compound; space group; functional; remark; result
Zn₂Ru₂O₅; No. 1; r2SCAN meta-GGA; -; "maximum local magnetic moment 1.01 Bohr magnetons; saturation magnetization 0.03 T; absolute value of the spin polarization at E_F 10 %"
Mg₃VN₂Se₂; No. 14; r²SCAN+rVV10; -; "maximum local magnetic moment 0.53 Bohr magnetons; saturation magnetization 0.00 T"
CuZnCoFeS4; P2221; r²SCAN+rVV10; -; "maximum local magnetic moment 3.40 Bohr magnetons; saturation magnetization 0.00 T; magnetic energy difference ΔE = E_other − E_FM (lowest-energy other order) -264 meV per magnetic atom"
LuIrO4; Cmmm; r2SCAN meta-GGA; -; "maximum local magnetic moment 0.75 Bohr magnetons; saturation magnetization 0.00 T; magnetic energy difference ΔE = E_other − E_FM (lowest-energy other order) -92 meV per magnetic atom"
Ca₃Fe₄Cu₂As₆; No. 12; r2SCAN meta-GGA; -; "maximum local magnetic moment 2.88 Bohr magnetons; saturation magnetization 0.00 T; absolute value of the spin polarization at E_F 0.00 %; magnetic energy difference ΔE = E_other − E_FM (lowest-energy other order) -98.3 meV per magnetic atom"
Na₃Ni₂O₆; No. 12; r2SCAN meta-GGA; -; "maximum local magnetic moment 0.13 Bohr magnetons; saturation magnetization 0.10 T; magnetic energy difference ΔE = E_other − E_FM (lowest-energy other order) 35 meV per magnetic atom"
MnSb₂Se₅; No. 11; r²SCAN+rVV10; -; "maximum local magnetic moment 4.24 Bohr magnetons; saturation magnetization 0.00 T; absolute value of the spin polarization at E_F 0.00 %; magnetic energy difference ΔE = E_other − E_FM (lowest-energy other order) -18 meV per magnetic atom"
MnFe₆(PO₄)₈; No. 6; r²SCAN+U; the magnetic order is undecided; "maximum local magnetic moment 3.97 Bohr magnetons; saturation magnetization 0.07 T; absolute value of the spin polarization at E_F 26 %; magnetic energy difference ΔE = E_other − E_FM (lowest-energy other order) -43.9 meV per magnetic atom"
Ti2V5Al; P4/mmm; r2SCAN meta-GGA; -; "maximum local magnetic moment 1.99 Bohr magnetons; saturation magnetization 0.00 T; absolute value of the spin polarization at E_F 0.00 %"
2H-vanadium(IV) selenide; No. 194; r²SCAN+rVV10; -; "maximum local magnetic moment 1.05 Bohr magnetons; saturation magnetization 0.00 T; magnetic energy difference ΔE = E_other − E_FM (lowest-energy other order) -2 meV per magnetic atom"
Fe3Rh5Si2; P4/mbm; r2SCAN meta-GGA; -; "maximum local magnetic moment 3.40 Bohr magnetons; saturation magnetization 1.01 T; absolute value of the spin polarization at E_F 32 %; magnetic energy difference ΔE = E_other − E_FM (lowest-energy other order) 99 meV per magnetic atom"
Nb₄VN₆; No. 162; r2SCAN meta-GGA; the magnetic order is undecided; "maximum local magnetic moment 0.97 Bohr magnetons; saturation magnetization 0.10 T; absolute value of the spin polarization at E_F 74 %; magnetic energy difference ΔE = E_other − E_FM (lowest-energy other order) -1 meV per magnetic atom"
NiCoMnMo₄B₇N₇Se₂S₆Cl₆; No. 143; r²SCAN+rVV10; -; "maximum local magnetic moment 4.49 Bohr magnetons; saturation magnetization 0.00 T; magnetic energy difference ΔE = E_other − E_FM (lowest-energy other order) -2 meV per magnetic atom"
CoVWN₄; No. 91; r2SCAN meta-GGA; -; "maximum local magnetic moment 1.05 Bohr magnetons; saturation magnetization 0.32 T; absolute value of the spin polarization at E_F 100 %; magnetic energy difference ΔE = E_other − E_FM (lowest-energy other order) 8 meV per magnetic atom"
Ba₃TiN₃; No. 176; r2SCAN meta-GGA; -; "maximum local magnetic moment 0.29 Bohr magnetons; saturation magnetization 0.00 T; magnetic energy difference ΔE = E_other − E_FM (lowest-energy other order) -14 meV per magnetic atom"
NiSe (nickel monoselenide); No. 129; r²SCAN+rVV10; -; "maximum local magnetic moment 0.74 Bohr magnetons; saturation magnetization 0.00 T; absolute value of the spin polarization at E_F 0.00 %; magnetic energy difference ΔE = E_other − E_FM (lowest-energy other order) -19 meV per magnetic atom"